DFT results

theta-TaN, dilute Sr-on-Ta substitution
functional: r²SCAN
heat of solution at saturation: 5.44 eV
change of volume: 8.6 Å³ per solute atom

Ba2IrO4 (I4/mmm), dilute Ag solute
functional: r²SCAN
remark: it replaces Ir
heat of solution at saturation: 0.85 eV
change of volume: 13.7 Å³ per solute atom
solute moment: 0.4 μB

D88 Ti$_{5}$Si$_{3}$, lanthanum dissolved at low concentration
functional: r²SCAN
remark: it replaces Ti
heat of solution at saturation: 2.28 eV
change of volume: 16.0 Å³ per solute atom

Ru$_{4}$Al$_{3}$B$_{2}$ (P4/mmm, No. 123), cobalt dissolved at low concentration
functional: r²SCAN
remark: it replaces Ru
heat of solution at saturation: 0.00 eV
change of volume: -4.1 Å³ per solute atom

CoNi3Si8 (Pm-3m), dilute P solute
functional: r²SCAN
remark: it replaces Si
heat of solution at saturation: 0.87 eV
change of volume: 1.7 Å³ per solute atom

Cu$_{2}$GeS$_{3}$ (Imm2, No. 44), dilute O-on-S substitution
functional: r²SCAN
heat of solution at saturation: 1.31 eV
change of volume: -1.3 Å³ per solute atom

α-ZrSi (Pnma), dilute Sn solute
functional: r²SCAN
remark: it replaces Si
heat of solution at saturation: 0.91 eV
change of volume: 10.7 Å³ per solute atom

C40 NbSi2 (P6222), dilute B solute on Si's site
functional: r²SCAN
heat of solution at saturation: 2.00 eV
change of volume: -5.6 Å³ per solute atom

Sr2CuMnO3S (P4/nmm), dilute Si solute
functional: r²SCAN
remark: it replaces Mn
heat of solution at saturation: 1.03 eV
change of volume: -3.3 Å³ per solute atom

L12 Ni$_{3}$Pt, arsenic dissolved at low concentration
functional: r²SCAN
remark: it replaces Pt
heat of solution at saturation: 0.27 eV
change of volume: -1.0 Å³ per solute atom

Mo$_{5}$Ge$_{3}$ (I4/mcm, No. 140), calcium dissolved at low concentration
functional: r²SCAN
remark: it replaces Mo
heat of solution at saturation: 1.93 eV
change of volume: 8.2 Å³ per solute atom

Cr2GaC (P63/mmc), dilute Al solute
functional: r²SCAN
remark: it replaces Ga
heat of solution at saturation: 0.15 eV
change of volume: 0.0 Å³ per solute atom

WMo (Fd-3m), dilute Mn solute
functional: r²SCAN
remark: it replaces Mo
heat of solution at saturation: 0.41 eV
change of volume: -1.9 Å³ per solute atom
solute moment: 3.3 μB

ScPdGe (P-62m), dilute Cu solute
functional: r²SCAN
remark: it replaces Pd
heat of solution at saturation: 0.07 eV
change of volume: -2.6 Å³ per solute atom

Pd3B (Pnma), dilute Ti solute on Pd's site
functional: r²SCAN
heat of solution at saturation: 0.97 eV
change of volume: 0.6 Å³ per solute atom

ThSi2-type YSi$_{2}$, strontium dissolved at low concentration
functional: r²SCAN
remark: it replaces Y
heat of solution at saturation: 0.11 eV
change of volume: 8.1 Å³ per solute atom

YNi2Al3 (P6/mmm), dilute Sr solute
functional: r²SCAN
remark: it replaces Y
heat of solution at saturation: 0.57 eV
change of volume: 5.4 Å³ per solute atom

C49 TiSi$_{2}$, dilute B-on-Si substitution
functional: r²SCAN
heat of solution at saturation: 1.18 eV
change of volume: -6.9 Å³ per solute atom

Sr$_{3}$Al$_{2}$Ge$_{2}$ (Immm, No. 71), gold dissolved at low concentration
functional: r²SCAN
remark: it replaces Al
heat of solution at saturation: 0.12 eV
change of volume: 2.5 Å³ per solute atom

D03-ordered Fe$_{3}$Co, aluminum dissolved at low concentration
functional: r²SCAN
remark: it replaces Co
heat of solution at saturation: 0.03 eV
change of volume: 2.1 Å³ per solute atom
solute moment: -0.2 μB

Mn$_{23}$C$_{6}$ (Fm-3m, No. 225), silicon dissolved at low concentration
functional: r²SCAN
remark: it replaces Mn
heat of solution at saturation: -0.21 eV
change of volume: 1.1 Å³ per solute atom

Hf$_{2}$Ga$_{3}$ (Fdd2, No. 43), tin dissolved at low concentration
functional: r²SCAN
remark: it replaces Ga
heat of solution at saturation: 0.43 eV
change of volume: 7.8 Å³ per solute atom

Pt$_{2}$Te$_{3}$ (R-3m, No. 166), tungsten dissolved at low concentration
functional: r2SCAN+rVV10
remark: it replaces Pt
heat of solution at saturation: 2.11 eV
change of volume: 2.1 Å³ per solute atom

tetragonal Nb$_{3}$Si, titanium dissolved at low concentration
functional: r²SCAN
remark: it replaces Nb
heat of solution at saturation: 0.33 eV
change of volume: -1.2 Å³ per solute atom

CaF2-type NiSi$_{2}$, niobium dissolved at low concentration
functional: r²SCAN
remark: it replaces Si
heat of solution at saturation: 1.87 eV
change of volume: 7.7 Å³ per solute atom
strongest binding with a neighbouring vacancy: -0.37 eV

AlB2-type TaB$_{2}$ (P6/mmm, No. 191), dilute Zr-on-Ta substitution
functional: r²SCAN
heat of solution at saturation: -0.24 eV
change of volume: 2.9 Å³ per solute atom
strongest binding with a neighbouring vacancy: -0.18 eV

epsilon-Ag3Sn (Pmmn), dilute Ba solute
functional: r²SCAN
remark: it replaces Ag
heat of solution at saturation: 2.53 eV
change of volume: 35.4 Å³ per solute atom

Heusler Co$_{2}$FeGe, gallium dissolved at low concentration
functional: r²SCAN
remark: it replaces Ge
heat of solution at saturation: -0.07 eV
change of volume: -1.1 Å³ per solute atom

W$_{2}$C (Pbcn, No. 60), rhodium dissolved at low concentration
functional: r²SCAN
remark: it replaces W
heat of solution at saturation: 1.14 eV
change of volume: -0.4 Å³ per solute atom

Co2TaTe2 (Pnma), dilute Cu solute
functional: r2SCAN+rVV10
remark: it replaces Co
heat of solution at saturation: 0.39 eV
change of volume: 2.2 Å³ per solute atom

Mn$_{5}$SiB$_{2}$ (I4/mcm, No. 140), aluminum dissolved at low concentration
functional: r²SCAN
remark: it replaces Si
heat of solution at saturation: 0.85 eV
change of volume: 3.9 Å³ per solute atom
solute moment: -0.1 μB

β-MoB$_{2}$, antimony dissolved at low concentration
functional: r²SCAN
remark: it replaces B
heat of solution at saturation: 4.92 eV
change of volume: 16.3 Å³ per solute atom